DFT-r2SCAN gives Rh2Ca5 [No. 15] a field gradient Vzz (Rh) of 2.50 ×10²¹ V/m² and a field gradient's asymmetry (Rh) of 0.33.

DFT-r2SCAN gives Ga2PdHf6 [No. 189] a quadrupole coupling size (Ga) of 40.7 MHz and a highest NQR line (Ga) of 20.3 MHz.

DFT-r2SCAN gives Ta3Ti4Al3Ca10Si10O50 [No. 2] an electron effective mass of 2.30 m_e.

DFT-r2SCAN predicts that K2Be(SO4)2·2H2O [No. 14] has a bulk modulus of 30 GPa.

r2SCAN + spin-orbit coupling gives CsRbSnSe2S [C2/m] a valence spin splitting of 0.00 meV, a valence spin splitting coefficient α of 0.00 eV Å, a conduction spin splitting of 0.00 meV and a conduction spin splitting coefficient α of 0.00 eV Å.

r2SCAN+rVV10 predicts that Y2TeS2 [No. 164] has an electrons per atom (filled shells, Y 4d) of 1.8, an electrons per atom (filled shells, Te 5s) of 1.7, a band centre from the valence band top (filled shells, Te 5s) of -10.34 eV, an electrons per atom (filled shells, Te 5p) of 4.7, a band centre from the valence band top (filled shells, Te 5p) of -1.82 eV and an electrons per atom (filled shells, S 3p) of 4.7.

DFT-r2SCAN predicts that AuLa4NaO8 [No. 65] has a formation energy of -2.94 eV/atom.

DFT-r2SCAN gives ZnAg5Mg2 [No. 55] an electrons per atom (filled shells, Ag 4d) of 9.9, a band centre from the Fermi level (filled shells, Ag 4d) of -5.23 eV, an electrons per atom (filled shells, Zn 3d) of 10 and a band centre from the Fermi level (filled shells, Zn 3d) of -7.67 eV.

r2SCAN+U+rVV10 predicts that NiTlCsBr6 [No. 149] has a sizes of spin moments (with spin-orbit coupling, Ni) of 1.64 μB and a net spin moment (with spin-orbit coupling) of 2.00 μB per formula unit.

r2SCAN+rVV10 predicts that PdY2Sb2 [No. 186] has an interband ε2 (0.5 eV) of 3.8, an interband ε2 (0.75 eV) of 4.8, an interband ε2 (1 eV) of 9.1, an interband ε2 (1.25 eV) of 21, an interband ε2 (1.5 eV) of 25 and an interband ε2 (2 eV) of 18.

DFT-r2SCAN predicts that GaIr3Sc4 [No. 123] has a permittivity at 633 nm (ε1) of -5.8 and a permittivity at 633 nm (ε2) of 11.

DFT-r2SCAN gives calcium sulphite [No. 14] an energy above hull of 85 meV/atom, a cohesive energy of 5.03 eV/atom and a density of 3.05 g/cm³.